Calculated properties

CoGaCrO4 in P4_122 / r2SCAN+U / Cr 3d PDOS per atom integrated over occupied states: 4.1 / DOS-weighted average of E − E_VBM over occupied Cr 3d states: -2.05 eV / O 2p PDOS per atom integrated over occupied states: 5.1 / DOS-weighted average of E − E_VBM over occupied O 2p states: -3.57 eV
Fr3(NH3)4F3 in I-43d / r²SCAN / N 2p PDOS per atom integrated over occupied states: 4.4 / DOS-weighted average of E − E_VBM over occupied N 2p states: -3.18 eV / H 1s PDOS per atom integrated over occupied states: 0.5 / DOS-weighted average of E − E_VBM over occupied H 1s states: -5.33 eV / F 2p PDOS per atom integrated over occupied states: 5.8 / DOS-weighted average of E − E_VBM over occupied F 2p states: -1.17 eV
K2LiInMo3O12 in P21 / r²SCAN / K 3p PDOS per atom integrated over occupied states: 6.0 / DOS-weighted average of E − E_VBM over occupied K 3p states: -10.65 eV / In 5s PDOS per atom integrated over occupied states: 0.5 / DOS-weighted average of E − E_VBM over occupied In 5s states: -4.99 eV / In 5p PDOS per atom integrated over occupied states: 0.7 / DOS-weighted average of E − E_VBM over occupied In 5p states: -3.38 eV
BaMgCu2Si2 in P-3m1 / r²SCAN / Ba 5p PDOS per atom integrated over occupied states: 6.0 / E_F-referenced center of mass of the occupied Ba 5p partial DOS: -13.49 eV / Cu 3d PDOS per atom integrated over occupied states: 9.7 / E_F-referenced center of mass of the occupied Cu 3d partial DOS: -3.53 eV / Si 3p PDOS per atom integrated over occupied states: 3.8 / E_F-referenced center of mass of the occupied Si 3p partial DOS: -2.64 eV